First-principles data

Compound; System; Method; Remark; pre-modification ⟨ICOHP(Al–N)⟩ over unbroken backbonds of outward-displaced surface Al coordinated by 1 added F [eV]; ⟨ICOHP⟩ of intact Al–N back bonds after modification (lifted surface Al carrying 1 added F) [eV]
AlN(10-10), with one F on each top Al and one H on each top N, after replacing 2.2 N per nm² by 3 F each; 0.93 nm² cell; r2SCAN+rVV10; "a rebuilt layer, which a real surface needn't reach; from a provisional projection"; -5.49; -4.99